Computed values

crystal  space group  theory  remark  formation energy [eV/atom]
HgGeO3  R-3c  WC  -  -1.13
NaICl<sub>2</sub>  #194  HSE06  doubtful: it includes the strain energy of another functional's geometry  -1.05
LaGa<sub>2</sub>AlSb<sub>4</sub>  #12  vdW-DF-C09  -  -0.21
CaLaCd<sub>2</sub>  #225  r²SCAN  -  -0.42
CsMgTlF4  I4mm  vdW-DF-cx  -  -3.03
NiAu<sub>5</sub>Pd<sub>2</sub>  #21  r²SCAN  -  -0.01
Mg<sub>6</sub>Au<sub>2</sub>Pd  #164  MACE-MPA-0 (machine-learned potential)  -  -0.45
WCrB<sub>2</sub>  #38  PET-OMat-S (machine-learned potential)  -  -0.43
Mg<sub>2</sub>SrS<sub>3</sub>  #164  MS0  -  -1.77
AlInGaBAs<sub>4</sub>  #6  AM05  -  -0.12
Cu<sub>2</sub>In<sub>2</sub>SnSb  #115  rVV10  -  0.04
Ag<sub>2</sub>Te<sub>2</sub>Se  #12  PBEsol  -  0.03
Mg5ZnS3Se3  R3  MACE-MPA-0 (machine-learned potential)  -  -1.22
In<sub>2</sub>N  #141  r²SCAN  -  0.39
MoSeTe  Pm  HSE06+D3(BJ)  -  -0.53
HfCu2Zn  P4/mmm  r²SCAN  -  0.01
GaAl3PAs3  Cm  PBEsol  -  -0.43
K<sub>2</sub>InBr<sub>5</sub>  #5  AM05  -  -1.35
Nb<sub>3</sub>Ge<sub>5</sub>As  #5  PET-MAD-S 1.6 (machine-learned potential)  -  -0.33
wurtzite BeTe  -  RPA@r2SCAN  -  -0.56
Ba4SbI2Cl3  Cm  r2SCAN+D3(BJ)  -  -2.34
ordered ScAl<sub>0.5</sub>Ga<sub>0.5</sub>  #225  RPA@r2SCAN  -  -0.51
Mo8NbW  P-1  PET-OMat-S (machine-learned potential)  -  -0.04
V<sub>2</sub>NbMoSi<sub>4</sub>  #25  HSE06  -  -0.33